Computed values

Cd6S3SeTe2 (P3m1, no. 156) was studied in DFT (PBEsol), where its volume equals 28.3 Å³/atom.